First-principles data

* amorphous B$_{21}$Mg$_{40}$Ti$_{21}$Zr$_{18}$: r2SCAN meta-GGA (remark: a learned potential made the glass; the alloy has partly unmixed; this method failed its lab check) total thermal conductivity κ at 300 K 4.30 W/(m K), 300 K electronic heat conductivity λ$_e$ 3.76 W/(m K), lattice thermal conductivity at 300 K 0.54 W/(m K)
* amorphous Ni$_{61}$Si$_{33}$Ta$_6$: r2SCAN meta-GGA (remark: a learned potential made the glass; some cells are partly ordered; this method failed its lab check) total thermal conductivity κ at 300 K 4.67 W/(m K), 300 K electronic heat conductivity λ$_e$ 3.94 W/(m K), lattice thermal conductivity at 300 K 0.73 W/(m K)